Calculated properties

formula, symmetry, functional, result
IrSiS, Pc, r²SCAN+rVV10, volume 15.7 Å³/atom
Na3LaBr6, C2, r²SCAN+rVV10, net moment 0.00 μB/atom